First-principles data

Within RPBE//rev-vdW-DF2, the reaction Ti(CH3CH(CH2)CH3)CpCl2* → Ti(CH3C(CH2)CH3)CpCl2* + H* on Al-terminated γ-TiAl(110) (remark: may include the slab's own magnetism; the barrier may be far too high, as the path may not begin at the reactant's lowest pose; further bonds break past the saddle) is found to have an energy barrier for the surface reaction from the adsorbed initial state of 0.68 eV.
Within r²SCAN+rVV10//rev-vdW-DF2, the reaction Ru(MeCp)2* → Ru(MeCp)* + (MeCp)* on Ru(0001) precovered with 10.1 H per nm² (A = 1.59 nm²) (remark: the same calculation in rev-vdW-DF2 missed its lab check on clean surfaces' barriers; the search may have missed a lower arrangement of the layer; DFT didn't follow the whole path) is found to have an energy barrier for the surface reaction from the adsorbed initial state of 1.49 eV and an Ea,app (from the gas-phase reactant) of 0.04 eV.
SiFCH₃(a) → SiCH₃(a) + F(a) on Ti₅Si₃(0001)-Si/Ti was studied in r²SCAN+rVV10//rev-vdW-DF2 (remark: the same calculation in rev-vdW-DF2 missed its lab check; run without spin, with rev-vdW-DF2's change with spin added; the program warned about an electronic state; the barrier may be too low, as DFT didn't follow the whole path), where its energy barrier for the surface reaction from the adsorbed initial state equals 0.18 eV.
Within RPBE//rev-vdW-DF2, the reaction Ir(C2H4)2(Cp)* → Ir(C2H4)(Cp)* + C2H4* on Ir(211) precovered with 7.7 CO per nm² (A = 1.82 nm²) (remark: the reactant is unbound in this method, so this means little) is found to have an energy barrier for the surface reaction from the adsorbed initial state of 0.05 eV.